Simulation summary

Task: estimate the r²SCAN result for Pd2 Rh1 (P4/nmm, tetragonal).
Answer: theoretical density 12.03 g/cm³, decomposition energy ΔEd (compound minus competing phases) 10 meV/atom, energy of cohesion 4.54 eV/atom and total density of states (TDOS) at EF 1.40 per eV per atom

Q: What does r²SCAN give for Ag1 Fe1 (101) (P4/mmm, tetragonal)?
A: The surface energy σ is 1.32 J m-2.

Task: estimate the r²SCAN result for Ge1 In2 O6 Sr1 (Cmc2_1, orthorhombic).
Answer: theoretical density 5.71 g/cm³, decomposition energy ΔEd (compound minus competing phases) 136 meV/atom and energy of cohesion 4.82 eV/atom

Task: estimate the r²SCAN result for Na2Ti2NbTe5 (Pmm2).
Answer: calculated bandgap 0.00 eV

Q: What does r2SCAN+rVV10 give for S6 Si2 Zr1 (P2_1/c, monoclinic)?
A: The volume is 23.1 A^3/atom.

Task: estimate the r²SCAN result for F6 Hg2 O1 Si1 (Fd-3m, cubic).
Answer: magnetic moment per atom 0.00 μB per atom

Q: What does r2SCAN+rVV10 give for F1 Mo1 S4 V1 (P1, triclinic)?
A: The enthalpy of formation is -1.29 eV/atom.

Q: What does r²SCAN give for O3 Sr5 (P4/nmm, tetragonal)?
A: The enthalpy of formation is -2.21 eV/atom.

Task: estimate the r²SCAN result for Cr1 Mn2 Pd1 (I-4m2, tetragonal).
Answer: magnetic moment per atom 1.07 μB per atom

Q: What does r²SCAN give for Th2SbN (P4/nmm)?
A: The theoretical density is 10.03 g/cm³, the decomposition energy ΔEd (compound minus competing phases) is 73 meV/atom, the energy of cohesion is 6.16 eV/atom and the total density of states (TDOS) at EF is 0.51 per eV per atom.

Task: estimate the r2SCAN+rVV10 result for Bi2Tc2O7 (Fd-3m).
Answer: theoretical density 8.54 g/cm³, decomposition energy ΔEd (compound minus competing phases) -22 meV/atom and energy of cohesion 5.06 eV/atom

Q: What does r2SCAN+U give for Co1 Mn2 O6 W1 (P-1, triclinic)?
A: The volume is 11.6 A^3/atom.

Q: What does r2SCAN+rVV10 give for Al6 Ga3 H4 Mn1 O24 Rb10 (P1, triclinic)?
A: The volume is 14.9 A^3/atom.

Q: What does r2SCAN+rVV10 give for Ag1 Cu1 F6 S1 (P2_1, monoclinic)?
A: The volume is 13.3 A^3/atom.

Task: estimate the r²SCAN result for As1 Co1 Mn1 (20-21) (P-62m, hexagonal).
Answer: surface energy σ 1.08 J m-2

Q: What does HSE give for O7 Si2 W2 (C2/m, monoclinic)?
A: The largest atom-resolved magnetic moment is 0.94 μB and the volume magnetization μ0M is 0.00 T.

Task: estimate the r2SCAN+rVV10 result for K4NaBi11Fe12O38 (I-4m2).
Answer: volume 14.4 A^3/atom

Task: estimate the r²SCAN result for Ge1 Ni9 (151) (Cmmm, orthorhombic).
Answer: work function 4.88 eV

Task: estimate the r²SCAN result for Fe1 Ga1 Mn1 V1 (F-43m, cubic).
Answer: volume 13.3 A^3/atom

Q: What does r2SCAN+U give for Cu3 Fe1 Ga1 O9 Rh3 (P3m1, trigonal)?
A: The bulk modulus B is 188 GPa.

Task: estimate the r²SCAN result for Al2GeO5 (Cmcm).
Answer: magnetic moment per atom 0.00 μB per atom

Task: estimate the r2SCAN+U+rVV10 result for Ni1 O4 Pd3 (P2/m, monoclinic).
Answer: volume 11.6 A^3/atom

Task: estimate the r²SCAN result for Al3 Cu8 Sn1 Ti4 (Pm-3m, cubic).
Answer: volume 13.8 A^3/atom

Q: What does r²SCAN give for SnSi5 (Cmce)?
A: The volume is 21.5 A^3/atom.